Within HSE06, the Nb–H complex (Nb_Mo–H_i) in 2H-MoS2 (space group P6_3/mmc) (2H polytype, at the measured lattice, charge 0, Cs symmetry, local vibrational mode: the highest of 3, mainly a stretch of S-H) (remark: the structure may be metastable in r2SCAN) is found to have a harm. freq. of 2536 cm-1.

An O atom (neighbours In at 2.05 Å (which has 4 O), Zn at 2.12 Å (4 O), Zn at 2.14 Å (5 O), Zn at 2.19 Å (5 O); 2.74 Å from the defect) at an O vacancy (charge 0; the missing O was bonded to 1 In and 3 Zn; nearest metals In at 1.7 Å, Zn at 1.8 Å, Zn at 1.9 Å, Zn at 2.3 Å and Zn at 3.4 Å) in amorphous ternary oxide containing indium and zinc in a mole ratio of 1 to 3 was studied in r2SCAN with half a core hole (remark: such values missed their lab check; a learned potential made the glass), where its chemical shift of the O K absorption edge onset vs. the same atom with the defect absent equals -0.35 eV and its centre-of-gravity shift of the O K-edge absorption spectrum with respect to the same atom in the defect-free cell equals -0.27 eV.

Within scalar-relativistic r2SCAN, a free pair of neutral argon and bromine atoms (lowest electronic state found, relative to the separated-atom limit) (remark: not checked against measurements) is found to have an interaction energy at a separation of 3 Å of 0.001 eV.

Within scalar-relativistic MP2, a free pair of neutral rubidium and bismuth atoms (lowest-energy state found, separate α and β spatial orbitals) (remark: unlike r2SCAN's) is found to have an excess of α over β electrons at an interatomic distance of 2.4 Å of 0.00.

single Na atom on free-standing ML 1H-WSe2 with an in-plane Se divacancy, both vacancies in the top face at adjacent sites was studied in r2SCAN+rVV10 (remark: this method missed its lab check), where its maximum binding energy over all sites, relative to the free atom (positive = bound) equals 2.12 eV, its saddle-point energy for permeation relative to the free atom equals 3.83 eV, its adsorption energy at the most stable site relative to bulk Na, negative if more stable than the bulk equals -0.99 eV, its ΔETS for passing through the sheet (ref. bulk Na) equals 4.96 eV, its most favourable site energy, adatom on the perfect sheet taken as zero equals -1.32 eV and its relative energy of the pass-through transition state (zero: adatom on pristine sheet) equals 4.63 eV.

Within ωB97X-D3(BJ), the product complex of the gas-phase ligand exchange SiH(N(CH3)2)3 + Al(CH3)3 → Si(CH3)(N(CH3)2)3 + AlH(CH3)2 (multiplicity: singlet) is found to have a d(Si–H) for the bond broken by the reaction of 3.33 Å, a Mayer bond order (MBO) of the Si–H bond cleaved during the reaction of 0.03, a d(Al–C) for the bond broken by the reaction of 3.45 Å, a Mayer bond order (MBO) of the Al–C bond cleaved during the reaction of 0.02, a distance between the Si and C atoms that become bonded in the reaction of 1.86 Å and a Mayer bond order (MBO) of the Si–C bond created during the reaction of 1.25.

Within rev-vdW-DF2, the step from cyclo[C(CH2CH3)CH(O)CHCHCHCH]* and O* (initial state) to cyclo[C(CH2CH2)CH(O)CHCHCHCH]* and OH* (final state) on the Ru(10-15) facet (remark: this method missed its lab check) is found to have a transition-state energy relative to the separately adsorbed reactants of 1.63 eV.

Within PBEsol ΔSCF on r2SCAN+rVV10 geometries, a C atom (bonded to 2 N, and to Mo of the surface) of intact adsorbed 1,3-dimethylimidazol-2-ylidene on Mo(110) with one threefold-site O atom per two top-layer Mo atoms (2×1 periodicity) (adsorbed at a surface density of 0.89 × 10¹⁴ per cm²) (remark: not checked against measurements) is found to have a core-level C 1s binding-energy shift (relative to C bonded to 2 N in gaseous IMe, after adding the adsorbate-free surface's work function) of 0.68 eV.